We ran DFT-PBEsol on Zr2TiC (P63/mmc) and found that its density of electronic states g(E) within roughly 0.2 eV on either side of the Fermi level is 0.626 states/eV per atom. We ran rev-vdW-DF2 on bcc Al and found that its density of electronic states g(E) within roughly 0.2 eV on either side of the Fermi level is 0.426 states/eV per atom and its mean Fermi speed is 16.40 10⁵ m/s. We ran DFT-PBE on hexagonal ordered Pd2Ge0.5Si0.5 (#187) (under an applied pressure of 6 GPa) and found that its density of electronic states g(E) within roughly 0.2 eV on either side of the Fermi level is 0.485 states/eV per atom. We ran DFT (r2SCAN) on a 2D sheet of MoReS4 (ε_biax = +1.6% in plane) and found that its density of electronic states g(E) within roughly 0.2 eV on either side of the Fermi level is 0.477 states/eV per atom, its strain-induced change in total energy is 2.205 meV per atom and its average in-plane stress (tensile positive) is 0.860 N/m. When TiSeTe (P63mc) (on the lattice of MoSeTe) is calculated with PW91, the density of electronic states g(E) within roughly 0.2 eV on either side of the Fermi level is 0.854 states/eV per atom. When hexagonal Zr2CrN3 (#187) (under an applied pressure of 4 GPa) is calculated with LAK, the density of electronic states g(E) within roughly 0.2 eV on either side of the Fermi level is 0.445 states/eV per atom. When hcp Ag ((11-20) in-plane biaxial strain of +0.75%) is calculated with DFT-PBEsol, the density of electronic states g(E) within roughly 0.2 eV on either side of the Fermi level is 0.292 states/eV per atom, the mean Fermi speed is 12.87 10⁵ m/s, the strain-induced change in total energy is 0.706 meV per atom and the ⟨σ∥⟩ (tension positive) is 1.050 GPa. We ran DFT-PBE on tetragonal AlTaCo6 (#123) and found that its density of electronic states g(E) within roughly 0.2 eV on either side of the Fermi level is 1.237 states/eV per atom, its spin polarization P close to the Fermi level is -79.29 % and its largest atomic spin magnetic moment is 1.466 μB. We ran DFT-PBE on cubic Mo3Al (#225) and found that its density of electronic states g(E) within roughly 0.2 eV on either side of the Fermi level is 0.849 states/eV per atom, its mean Fermi speed is 4.353 10⁵ m/s, its modulus of rigidity (Hill average) is 63.98 GPa, its E_VRH is 174.6 GPa, its elastic tensor component C11 is 258.1 GPa and its elastic tensor component C12 is 193.5 GPa. We ran DFT-PBEsol on tetragonal Ga2NSb (#115) (remark: doubtful) and found that its density of electronic states g(E) within roughly 0.2 eV on either side of the Fermi level is 0.342 states/eV per atom. We ran DFT (r2SCAN) on cubic YFeS3 (#221) (fixed LaFeS3 cell) and found that its density of electronic states g(E) within roughly 0.2 eV on either side of the Fermi level is 0.575 states/eV per atom, its spin polarization P close to the Fermi level is -64.28 % and its largest atomic spin magnetic moment is 2.927 μB. When CuMg (Pm-3m) (+0.75% shear strain between [001] and [110]) is calculated with r²SCAN+D3(BJ), the density of electronic states g(E) within roughly 0.2 eV on either side of the Fermi level is 0.273 states/eV per atom, the mean Fermi speed is 12.08 10⁵ m/s, the strain-induced change in total energy is 0.254 meV per atom and the τ is 0.479 GPa. We ran PBE+D3(BJ) on Hf3Se5Te (P3m1) (remark: doubtful) and found that its density of electronic states g(E) within roughly 0.2 eV on either side of the Fermi level is 0.140 states/eV per atom. We ran rev-vdW-DF2 on a 2D sheet of PdNb2Te6 (ε_biax = -1.5% in plane) and found that its density of electronic states g(E) within roughly 0.2 eV on either side of the Fermi level is 0.293 states/eV per atom, its strain-induced change in total energy is 4.000 meV per atom and its average in-plane stress (tensile positive) is -1.028 N/m. When monoclinic PtCu3Sn4 (#10) (+2% equibiaxial strain in (010), other strain components zero) is calculated with r²SCAN+SOC, the density of electronic states g(E) within roughly 0.2 eV on either side of the Fermi level is 0.364 states/eV per atom. When cubic RbW2O6 (#225) ((001) in-plane biaxial strain of +3%) is calculated with DFT-PBEsol, the density of electronic states g(E) within roughly 0.2 eV on either side of the Fermi level is 0.156 states/eV per atom, the strain-induced change in total energy is 38.30 meV per atom and the ⟨σ∥⟩ (tension positive) is 14.90 GPa. When CaFeCO2 (P4/mmm) is calculated with LAK, the density of electronic states g(E) within roughly 0.2 eV on either side of the Fermi level is 0.187 states/eV per atom, the spin polarization P close to the Fermi level is 38.22 % and the largest atomic spin magnetic moment is 3.039 μB. We ran DFT (LDA) on tetragonal MoRu (#123) (fixed MoCu cell) and found that its density of electronic states g(E) within roughly 0.2 eV on either side of the Fermi level is 1.129 states/eV per atom and its mean Fermi speed is 5.956 10⁵ m/s. When orthorhombic ordered Cs0.5K0.5Fe2As2 (#65) ([100] axis strained uniaxially by -2.25%) is calculated with WC, the density of electronic states g(E) within roughly 0.2 eV on either side of the Fermi level is 0.806 states/eV per atom, the spin polarization P close to the Fermi level is -61.87 % and the largest atomic spin magnetic moment is 0.932 μB. We ran revPBE on monoclinic VPtTe4 (#10) ([100] axis strained uniaxially by -2.4%) and found that its density of electronic states g(E) within roughly 0.2 eV on either side of the Fermi level is 0.631 states/eV per atom, its spin polarization P close to the Fermi level is 51.27 % and its largest atomic spin magnetic moment is 1.622 μB. We ran revPBE on tetragonal CuS (#131) ((001) in-plane biaxial strain of +2%) and found that its density of electronic states g(E) within roughly 0.2 eV on either side of the Fermi level is 0.426 states/eV per atom, its mean Fermi speed is 5.814 10⁵ m/s, its strain-induced change in total energy is 3.977 meV per atom and its ⟨σ∥⟩ (tension positive) is 1.655 GPa. We ran DFT (LDA) on trigonal AuTlAsCl (#156) (under an applied pressure of 2 GPa) and found that its density of electronic states g(E) within roughly 0.2 eV on either side of the Fermi level is 0.627 states/eV per atom. When Si2CGe (Pm) (+2.4% uniaxial strain along [001]) is calculated with PBE+D3(BJ), the density of electronic states g(E) within roughly 0.2 eV on either side of the Fermi level is 0.122 states/eV per atom. When L1₁-ordered PtCu ([0001] axis strained uniaxially by +2%) is calculated with DFT (r2SCAN), the density of electronic states g(E) within roughly 0.2 eV on either side of the Fermi level is 0.400 states/eV per atom and the mean Fermi speed is 8.134 10⁵ m/s. When trigonal AuCrS2 (#164) is calculated with DFT-PBE (remark: doubtful), the density of electronic states g(E) within roughly 0.2 eV on either side of the Fermi level is 0.125 states/eV per atom and the spin polarization P close to the Fermi level is 65.83 %. When tetragonal Pt3Fe2Ni5 (#123) (fixed Mn3Fe2Ni5 cell) is calculated with DFT-PBE, the density of electronic states g(E) within roughly 0.2 eV on either side of the Fermi level is 1.099 states/eV per atom, the spin polarization P close to the Fermi level is -26.52 % and the largest atomic spin magnetic moment is 2.810 μB. When δ′-NbN (P63/mmc) is calculated with DFT-PBE, the density of electronic states g(E) within roughly 0.2 eV on either side of the Fermi level is 0.202 states/eV per atom and the mean Fermi speed is 4.504 10⁵ m/s. When rhombohedral MgY4ScRh2 (#166) is calculated with optB88-vdW, the density of electronic states g(E) within roughly 0.2 eV on either side of the Fermi level is 0.931 states/eV per atom. We ran DFT (r2SCAN) on tetragonal FeCo2Pd (#99) ((110) in-plane biaxial strain of +3.6%) and found that its density of electronic states g(E) within roughly 0.2 eV on either side of the Fermi level is 0.776 states/eV per atom, its mean Fermi speed is 3.582 10⁵ m/s, its spin polarization P close to the Fermi level is -66.66 % and its largest atomic spin magnetic moment is 3.264 μB. We ran TPSS on hexagonal TiNbAlC (#187) and found that its density of electronic states g(E) within roughly 0.2 eV on either side of the Fermi level is 0.338 states/eV per atom. We ran DFT-PBE on RuNbN2 (Pmm2) and found that its density of electronic states g(E) within roughly 0.2 eV on either side of the Fermi level is 0.497 states/eV per atom and its mean Fermi speed is 3.478 10⁵ m/s. We ran SCAN on cubic TiPdAgAl (#216) (fixed TiPdAgGa cell) and found that its density of electronic states g(E) within roughly 0.2 eV on either side of the Fermi level is 0.493 states/eV per atom and its mean Fermi speed is 2.525 10⁵ m/s.